Calculated properties

Formula, Method, Remark, Fermi energy at 300 K [eV], Thermodynamic supersaturation [eV]
"sodium-doped ZnO with a dopant concentration of 10^15.5 cm⁻³, annealed at 750 °C after growth at 750 °C, an anion share of 1 and a hydrogen partial pressure of 10^0 bar", r²SCAN, "hydrogen from H2 or its compound with the anion, whichever gives it the lower chemical potential", 0.271, -1.44